Relaxed structures from a DFT study of Y on Hf's site next to Zr on Hf's site in HfO2 (P21/c)

They can include metastable forms, forms that only their symmetry keeps from distorting, and reference structures, such as a clean host or a free molecule. Many lattices were held, and may come from another functional. Learned potentials proposed many of the starting structures, and made any amorphous part.

A supercell with the defect (46 Hf, 96 O, 1 Y and 1 Zr atoms, charge -1), relaxed in r2SCAN:
144
Lattice="-4.2489 10.3633 -5.2169 4.2489 10.3633 5.2169 11.0918 -5.1816 -5.2374" pbc="T T T"
Y 7.73 5.36 -8.944
O 6.084 6.568 -7.885
O 6.575 3.772 -7.7
O 6.676 9.046 -7.735
O 8.477 0.87 -7.042
O 3.34 6.029 -7.019
O 8.475 11.243 -7.035
O 8.518 6.074 -6.935
Hf 5.084 4.97 -6.751
Hf 5.09 10.139 -6.757
Hf 7.292 2.364 -6.319
Hf 7.298 7.545 -6.315
Hf 2.191 7.552 -6.315
O 9.004 -1.702 -6.037
O 9.014 3.449 -6.036
O 3.906 3.455 -6.034
O -1.21 8.642 -6.026
O 3.914 8.63 -6.041
O 9.019 8.656 -6.034
O 10.792 -3.878 -5.417
O 10.845 1.265 -5.35
O 5.729 1.254 -5.343
O 0.633 6.421 -5.342
O 5.727 6.429 -5.313
O 10.861 6.446 -5.333
O 0.634 11.604 -5.342
O 5.721 11.615 -5.344
O 10.838 11.595 -5.348
O 6.224 3.925 -5.109
O 1.116 9.097 -5.116
O 6.218 9.109 -5.12
O -2.167 12.193 -4.45
O 8.042 1.718 -4.414
O 2.929 6.914 -4.412
O 8.027 6.932 -4.387
O 2.93 12.089 -4.416
O 8.03 12.08 -4.428
Hf 9.761 2.809 -4.151
Hf 9.747 13.157 -4.155
Hf 9.778 -2.385 -4.146
Hf 4.657 2.81 -4.141
Hf -0.439 7.976 -4.129
Hf 4.656 7.987 -4.141
Hf 9.764 7.988 -4.147
Zr -0.464 13.179 -4.14
Hf 4.65 13.166 -4.144
Hf 6.872 0.211 -3.704
Hf 11.98 0.224 -3.716
Hf 1.762 5.394 -3.702
Hf 6.868 5.4 -3.705
Hf 11.979 5.403 -3.714
Hf 1.756 10.57 -3.695
Hf 6.866 10.573 -3.709
Hf 11.983 10.576 -3.721
Hf 6.868 15.76 -3.71
O 8.591 -0.874 -3.427
O 3.491 4.33 -3.44
O 8.589 4.32 -3.435
O -1.514 9.462 -3.372
O 3.494 9.507 -3.433
O 8.589 9.499 -3.429
O 3.479 14.678 -3.431
O 8.582 14.684 -3.44
O 5.302 1.333 -2.732
O 10.405 1.336 -2.74
O 0.19 6.51 -2.721
O 5.302 6.524 -2.721
O 10.403 6.512 -2.735
O 0.208 11.693 -2.707
O 5.305 11.697 -2.734
O 10.407 11.661 -2.748
O 5.294 16.881 -2.735
O 5.792 -1.338 -2.506
O 5.794 3.845 -2.51
O 10.894 3.848 -2.519
O 0.677 3.856 -2.506
O 0.759 9.02 -2.484
O 5.797 9.028 -2.508
O 10.902 9.018 -2.515
O 0.689 14.227 -2.484
O 5.788 14.206 -2.509
O 2.499 0.862 -1.803
O 7.613 0.858 -1.808
O 7.604 6.037 -1.797
O 2.509 6.057 -1.812
O 12.717 6.056 -1.828
O 2.519 11.241 -1.807
O 7.613 11.227 -1.81
O 2.507 16.409 -1.807
Hf 4.219 -0.222 -1.527
Hf -0.895 4.965 -1.52
Hf 4.236 4.976 -1.534
Hf 9.332 4.966 -1.536
Hf -0.886 10.141 -1.512
Hf 9.337 10.146 -1.541
Hf 4.227 10.15 -1.533
Hf -0.897 15.329 -1.519
Hf 4.223 15.326 -1.533
Hf 1.33 2.384 -1.093
Hf 6.438 2.37 -1.097
Hf 11.536 2.376 -1.108
Hf 1.335 7.557 -1.089
Hf 6.438 7.558 -1.093
Hf 11.552 7.557 -1.1
Hf 1.327 12.738 -1.087
Hf 6.441 12.739 -1.096
Hf 1.313 17.922 -1.092
O 3.062 3.481 -0.859
O 8.163 3.447 -0.829
O 13.215 3.482 -0.827
O 3.061 8.642 -0.811
O 8.161 8.635 -0.823
O 3.051 13.823 -0.812
O 4.867 6.444 -0.111
O 9.977 6.439 -0.127
O 4.875 11.619 -0.126
O 0.176 19.386 0.027
O 0.241 3.943 0.105
O 5.383 3.94 0.092
O 10.46 3.927 0.098
O 0.242 9.108 0.115
O 5.37 9.11 0.099
O 10.469 9.109 0.099
O 0.252 14.279 0.116
O 5.365 14.282 0.106
O 2.07 6.917 0.81
O 7.18 6.909 0.803
O 12.285 6.911 0.796
O 2.081 12.079 0.803
O 7.184 12.089 0.803
O 2.067 17.264 0.801
Hf 3.795 7.994 1.082
Hf 8.903 7.989 1.075
Hf 3.795 13.169 1.083
Hf 6.006 5.4 1.521
Hf 6.006 10.58 1.513
O 2.628 4.36 1.791
O 2.608 9.495 1.797
O 7.732 9.497 1.791
O 2.612 14.669 1.803
O 4.439 6.527 2.498
O 4.445 11.696 2.472
O 4.934 9.035 2.694
Hf 3.35 10.144 3.689
